DFT (PBEsol) predicts that the complex formed by a Fe-on-In substitution and an In monovacancy in zinc-blende InP (in the lowest-lying minimum on its diffusion path) (remark: a rival form or path lies close; the same calculation in r2SCAN missed its lab check) has a relaxation volume (charge -3, Fermi level at the valence band top) of -38.9 Å³ and a relaxation volume (charge -3, Fermi level at the conduction band bottom) of -77.4 Å³. HSE06 hybrid DFT gives C_i near the interface of nitrided SiO$_2$ with polar-face 4H-SiC (5.4 Å into the 4H-SiC from interface 2, the C face, (000-1), of 4H-SiC against nitrided SiO2, bonded to 1 C + 2 Si at charge +2, bonded to 4 Si at charge -2) (remark: one site in one model; the defect moves or rebonds away from this site; its depth differs with its charge; this method missed its lab check) a transition level above valence band of 4H-SiC (-1/-2) of 2.97 eV, a transition level below conduction band of 4H-SiC (-1/-2) of 0.16 eV, a transition level above valence band of amorphous SiO2 (-1/-2) of 5.31 eV and a transition level below conduction band of amorphous SiO2 (-1/-2) of 2.17 eV. DD-PBE0 on HSE06 geometries gives a W-on-Hf substitution in ordered Hf$_{0.5}$Zr$_{0.5}$O$_2$ (Pc) (polar orthorhombic phase, Hf and Zr in alternate (001) planes, charge 0, spin 1, about C1 symmetry, nucleus: Hf with 7 O at 2.05 to 2.25 Å, 3.53 Å from the atom with the most spin) (remark: hardly checked against measurements for such a metal; the isotropic part lacks core polarization) an isotropic ¹⁷⁷Hf hyperfine coupling a of 5.50 MHz and an axial ¹⁷⁷Hf hyperfine coupling b (A∥ = a + 2b) of 0.34 MHz. transition-state theory on r²SCAN+rVV10 predicts that the reaction Ge-S + NH3 → Ge-NH2 + H-S of one molecule with one Ge-S bond in amorphous GeS$_2$ network (attack on Ge bonded to 4 S, cleaving one typical 2.22 Å bond to S that bridges 2 Ge at 100°) (remark: not checked against measurements; a learned potential made the glass; other bonds change too; may be several orders of magnitude too high; the highest of 2 saddles; includes the molecule's move from another atom, where it may react more easily; no tunnelling or back reaction) has a log10 of the rate constant in s⁻¹ (once the molecule is beside the bond, 25 °C) of -7.2. RPBE//rev-vdW-DF2 predicts that the reaction Ru(C6H6)(chd)* → Ru(chd)* + C6H6* on Ru(10-15) precovered with 11.8 H per nm² (1.69 nm² cell, chd: 1,3-cyclohexadiene) has an energy of the transition state relative to the gas-phase reactant of 0.68 eV. ωB97M-V/SMD//B3LYP-D4 gives the process CH$_3$C(O)OOH + SiH(CH$_3$)$_3$ → CH$_3$COOH + Si(OH)(CH$_3$)$_3$ in the aqueous phase (1 M in pure H2O, no dissociation, no explicit solvent waters) (remark: checked against only a few measurements) a Gibbs energy of reaction at 25 °C of -439.3 kJ/mol and an electronic energy of reaction of -446.5 kJ/mol. r²SCAN molecular dynamics gives one impact of a neutral 25 eV Ne atom on bare α-quartz SiO$_2$(0001) with surface bonds closed into ≡Si–O–Si≡ bridges (incident along the normal, aimed at a point 0.1 Å from the highest Si atom, on a line that passes 1.57 Å from O at the top and 1.51 Å from O 0.1 Å below the top, slab at 0 K, depths below the host's highest atom, negative above it) (remark: one trajectory, not a mean) a depth of the projectile (at 36.2 fs) of -1.37 Å and a depth of the projectile (at 44.9 fs) of -2.01 Å. DFT (PBEsol) gives B diffusion along the Σ3 (110) twist grain boundary in bcc Mo (remark: the same calculation in r2SCAN missed its lab check) a segregation energy from its most stable site in bulk Mo (negative if bound) of -1.23 eV. rev-vdW-DF2//r²SCAN+rVV10 gives diamond(100)-(2×1), with one H on each dimer atom, after replacing 4.0 H per nm² by F (1.01 nm² surface cell) (remark: r2SCAN+rVV10 missed its lab check on level shifts) a shift of the vacuum level from the unmodified surface (against the potential deep in the slab) of 1.17 eV. PBEsol on r²SCAN+rVV10 geometries predicts that a ferroelectric Pca2_1 ZrO$_2$(001) film sandwiched between W(110) electrodes under short-circuit conditions (8 cation planes thick, bcc W strained to fit the film, abrupt single-domain model, polarization counted from cubic fluorite, with 1/2 O added for each outermost cation at its top interface) (remark: not checked against measurements) has a difference between the polarities in the two interfaces' mean electron barrier (polarized up minus down) of -0.28 eV and an energy difference between the polarities (polarized up minus down) of -0.06 J/m². r2SCAN meta-GGA predicts that interstitial B in IrO2 (P42/mnm) (under 1 bar each of B2H6 and H2, if no compound forms) (remark: not checked against measurements; beyond the dilute limit, so only a formal value) has a log10 of the solubility in B atoms per host atom (100 °C) of 13.1, a log10 of the solubility in B atoms per host atom (400 °C) of 9.4 and a log10 of the solubility in B atoms per host atom (800 °C) of 7.7. RPBE//rev-vdW-DF2 gives the reaction Co(acac)3* → Co(CH3C(O)CHC(CH2)O)(acac)2* + H* on Co/Si-terminated CoSi(100) precovered with 1.3 acac per nm² (1.56 nm² cell, acac: acetylacetonate) (remark: it binds differently on the clean surface) an energy of the transition state less that on the clean surface, both relative to the gas of 1.98 eV.